Simulation summary

At the r²SCAN+rVV10 level, iPrOH adsorbed on a free monolayer of MoS2, with one top S in 16 missing (0.72 intact molecules per nm²) shows a shortest nonbonded distance from adsorbate H to surface Mo of 3.24 Å.